Calculated properties

Sn₃Si₃N₈ (C2, no. 5) was studied in MS2, where its electron band mass equals 0.25 m_0. Within HSE06+D3(BJ), CH₃Cl₃Sn (Pnma, no. 62) (+1.2% shear, axes [001] and [010]) is found to have an electron band mass of 0.70 m_0.